{"compound": "AlCl₃ adsorbed on hydroxylated monoclinic ZrO₂(-111), with 2.3 terminal OH, 2.3 bridging OH and 2.3 H₂O per nm²", "system": "undissociated, 0.75 molecules/nm²", "method": "r2SCAN+rVV10", "remark": "distant slab atoms move, so it may depend on the cell's size; a bond of the surface opens", "Bader charge on the adsorbate (net, positive for electron loss) [e]": 0.09, "vacuum energy level shift on adsorption [eV]": 0.81}
{"compound": "Al₀.₆₇Sc₀.₃₃N:Ca,Hf (2.08 and 2.08 cat%, respectively), layered hexagonal structure with the layers fixed flat", "system": "fully relaxed, single Al₃₀Sc₁₆HfCaN₄₈ SQS", "method": "HSE06 on r2SCAN+rVV10 geometries", "remark": "not checked against measurements", "highest occupied level relative to that of the wurtzite phase, aligned at the anions [eV]": 1.23, "conduction band minimum relative to that of the wurtzite phase, anion-aligned [eV]": -0.67}
{"compound": "the gas-phase dissociation AlMe(OAc)⁺ → Al(OAc) + CH3⁺", "method": "ωB97M-V//ωB97X-D3(BJ)", "remark": "not checked against measurements", "ΔE of dissociation at 0 K [eV]": 5.64}
{"compound": "dimer-reconstructed Si(100)-(2×1) surface with each dimer atom capped by one F", "system": "etch step (*Ge)SiF3 → *GeF + SiF2(g) (SiF2 leaving; once the site has reacted with 2 F2; Ge in place of three of the site's Si neighbours), simulation cell with a 1.18 nm² cross-section parallel to the surface", "method": "RPBE//r2SCAN+rVV10", "remark": "r2SCAN+rVV10 missed its lab check on barriers; a higher saddle may lie on the way; the saddle may be that of another motion", "E_act [eV]": 2.17, "barrier for the reverse step, starting from an intermediate [eV]": 1.09, "highest overall barrier between any state and a later state, with the desorption step counted [eV]": 2.28}
{"compound": "cubic yttrium(III) oxide", "system": "oxygen–hydrogen complex (Oᵢ–Hᵢ), net charge -1 e", "method": "DFT (r2SCAN)", "remark": "such values missed their lab check, which had only other elements", "initial-state Y 3d BE shift vs. pristine bulk (one atom, 4.8 Å from defect center) [eV]": -0.43}
{"compound": "amorphous 3:1:1 indium-gallium-zinc oxide", "system": "O atom (neighbours Ga at 1.86 Å (which has 4 O), In at 2.09 Å (5 O), In at 2.17 Å (6 O), In at 2.60 Å (6 O)), defect-free, melt-quenched sample 3, broadened by 1 eV, energy scale aligned to the experimental peak of ZnO", "method": "LAK with a full core hole on r2SCAN geometries", "remark": "not checked against measurements; a learned potential made the glass", "O K-edge absorption cross section at the 1st of 4 peaks [Mb]": 0.79, "O K-edge XAS peak cross-section (peak 2 of 4) [Mb]": 0.95, "absolute height of the 3rd of 4 oxygen K-edge absorption peaks [Mb]": 0.56, "σ_peak (O K-edge, peak 4 of 4) [Mb]": 0.33}
{"compound": "Mo(110) (clean surface)", "system": "aniline adsorbed, cell footprint 1.12 nm²", "method": "rev-vdW-DF2//r2SCAN+rVV10", "remark": "this method missed its lab check on desorption", "adsorption energy for molecular (undissociated) adsorption, negative if favorable [eV]": -3.16}
{"compound": "amorphous HfO₂ bearing 6.7 OH groups per square nanometer", "system": "N atom (bonded to H, C and N) of intact adsorbed 1,2,4-triazole, surface coverage 0.84 nm⁻²", "method": "HSE06 ΔSCF on r2SCAN+rVV10 geometries", "remark": "its lab check passed, but had no case like this; one small patch, and a learned potential made the glass", "BE(N 1s) relative to E_vac of the surface prior to adsorption (single-line experimental calibration) [eV]": 406.50}